First-principles data

Task: estimate the rVV10 result for VW2MoS8 (P-6m2) (on the lattice of NbW2MoS8).
Answer: density of states within about 0.4 eV of the Fermi level 0.151 states/eV per atom, spin polarisation near the Fermi level -26.97 % and largest spin moment on one atom 0.766 μB

Task: estimate the PBEsol result for tetragonal ordered Zr0.5Ti0.5N (P4/mmm).
Answer: density of states within about 0.4 eV of the Fermi level 0.392 states/eV per atom